Simulation summary

According to DFT-r2SCAN, MnFeP₂ (Pmc2₁, orthorhombic) has a magnetic moment of 0.00 Bohr magnetons per atom.

At the DFT-r2SCAN level, Zr₂TiC₃ (Immm, orthorhombic) shows a magnetic moment of 0.00 Bohr magnetons per atom.